Simulation summary

* Ba-In compound Ba5In [P4/mmm, #123], (100) biaxial strain, ε∥ = +2.4%, ε⊥ = 0: TASK density of states within about 0.2 eV of the Fermi level 1.113 states/eV per atom
* Zr-Rh compound ZrRh [Pnma, #62]: DFT-r2SCAN density of states within about 0.2 eV of the Fermi level 0.478 states/eV per atom
* tungsten ruthenium nitride W3RuN4 [P3m1, #156]: vdW-DF2 density of states within about 0.2 eV of the Fermi level 0.610 states/eV per atom
* barium titanium tantalum oxide Ba2TiTaO6 [Fm-3m, #225]: DFT-r2SCAN density of states within about 0.2 eV of the Fermi level 0.234 states/eV per atom
* LaNiCuGa [R3m]: HSE03 density of states within about 0.2 eV of the Fermi level 0.624 states/eV per atom, mean Fermi velocity 4.340 10⁵ m/s, shear modulus (Hill average) 32.56 GPa, Young's modulus (Hill average) 86.03 GPa, elastic constant C11 147.4 GPa, elastic constant C12 70.25 GPa
* lanthanum rhodium platinum boride LaRh2PtB [P4/mmm, #123]: SCAN density of states within about 0.2 eV of the Fermi level 0.187 states/eV per atom
* hafnium gallium carbide Hf6Ga2C [P4/mmm, #123]: DFT-HSE06 density of states within about 0.2 eV of the Fermi level 0.645 states/eV per atom
* Nb-Pt compound NbPt [P4/mmm, #123]: BEEF-vdW density of states within about 0.2 eV of the Fermi level 0.646 states/eV per atom, mean Fermi velocity 5.876 10⁵ m/s, shear modulus (Hill average) 109.5 GPa, Young's modulus (Hill average) 281.8 GPa, elastic constant C11 403.8 GPa, elastic constant C12 85.55 GPa
* LaPdMnGe2 [I-4m2], at 20 GPa: BEEF-vdW density of states within about 0.2 eV of the Fermi level 0.546 states/eV per atom, spin polarisation near the Fermi level -1.62 %, largest spin moment on one atom 3.187 μB
* Fe3PtB2 [Fmm2], on the lattice of Fe3NiB2: DFT-PBEsol density of states within about 0.2 eV of the Fermi level 0.763 states/eV per atom, spin polarisation near the Fermi level -29.39 %, largest spin moment on one atom 1.790 μB
* Si4GeSn3 [R3]: DFT-r2SCAN density of states within about 0.2 eV of the Fermi level 0.268 states/eV per atom
* MgAl3 [I4/mmm], on the lattice of VAl3: r²SCAN+rVV10 density of states within about 0.2 eV of the Fermi level 0.327 states/eV per atom, mean Fermi velocity 13.25 10⁵ m/s